Computed values

chlorine solute at the Σ11[1-10](113) symmetrical tilt grain boundary in face-centered cubic iridium, areal solute density 1/0.86 nm⁻²
functional: RPBE
remark: the same calculation in r2SCAN missed its lab check
energy change on moving the solute from a substitutional site in bulk Ir to the most stable segregation site: -1.11 eV